{"formula": "GeSb₄S₇", "sg": "P3̄m1", "case": "-0.75% (0001) biaxial strain", "xc": "r2SCAN+rVV10", "V/N [Å³ per atom]": 23.3}
{"formula": "Hf₃Te₄", "sg": "R3̄m", "xc": "rev-vdW-DF2", "V/N [Å³ per atom]": 26.4}
{"formula": "Ni₇Cu₂", "sg": "P3̄1m", "case": "at 12 GPa", "xc": "PET-OMat-S (machine-learned potential)", "V/N [Å³ per atom]": 10.4}
{"formula": "CaZn2O3", "sg": "Immm", "case": "at 20 GPa", "xc": "MACE-MPA-0 (machine-learned potential)", "V/N [Å³ per atom]": 10.6}
{"formula": "CuFe₅Se₈", "sg": "F4̄3m", "xc": "r2SCAN", "remark": "doubtful: the cell isn't fully relaxed", "V/N [Å³ per atom]": 19.4}
{"formula": "BiAsSe", "sg": "Pnma", "xc": "PET-OMAD-S (machine-learned potential)", "V/N [Å³ per atom]": 25.2}
{"formula": "Ag₂CuPO₄", "sg": "P1", "case": "+0.8% uniaxial deformation along [001]", "xc": "HSE06", "V/N [Å³ per atom]": 13.4}
{"formula": "La₄GeP₂Se", "sg": "P2/m", "xc": "r2SCAN", "V/N [Å³ per atom]": 28.8}
{"formula": "Y₃AlO₆", "sg": "R3̄", "case": "at 9 GPa", "xc": "PBEsol", "V/N [Å³ per atom]": 12.3}
{"formula": "ZnHfN₂", "sg": "I4₁/amd", "xc": "r2SCAN", "V/N [Å³ per atom]": 11.3}
{"formula": "SnTe₃", "sg": "P4/mmm", "xc": "LDA", "V/N [Å³ per atom]": 30.3}
{"formula": "YCr₄Cu₃O₁₂", "sg": "Im3̄", "xc": "r2SCAN+rVV10", "remark": "doubtful", "V/N [Å³ per atom]": 9.4}
{"formula": "La₄AlGa₃O₁₂", "sg": "P1̄", "xc": "PET-OMat-S (machine-learned potential)", "V/N [Å³ per atom]": 12.0}
{"formula": "HfRhIn₅", "sg": "P4/mmm", "xc": "r2SCAN+rVV10", "V/N [Å³ per atom]": 21.2}
{"formula": "Ir₃Pd₂Cu", "sg": "P3̄m1", "case": "at 3 GPa", "xc": "mBEEF", "V/N [Å³ per atom]": 13.4}
{"formula": "PbV₂O₆", "sg": "P3̄1m", "xc": "PBEsol", "V/N [Å³ per atom]": 12.5}